DFT results

Ca₃Mo₂O₇ (space group #9) by r2SCAN+U+rVV10 -> magnetic moment 0.00 μB per atom
BaAl2Se4 (space group Cccm) by r2SCAN+rVV10 -> magnetic moment 0.00 μB per atom
Na₂Nb₄O₁₁ (space group #167) by r2SCANh -> magnetic moment 0.00 μB per atom
ScRu₂ (space group #194) by r²SCAN -> magnetic moment 0.00 μB per atom
SrSn₃Se₄ (space group #166) by r2SCAN+rVV10 -> magnetic moment 0.00 μB per atom
AgCdAlTe₃ (space group #8) by r2SCANh -> magnetic moment 0.00 μB per atom
Bi₂SiO₅ (space group #36) by r2SCAN+rVV10 -> magnetic moment 0.00 μB per atom
Dy₃Ga₅O₁₂ (space group #230) by HSE06 (remark: 4f moments left out) -> magnetic moment 0.00 μB per atom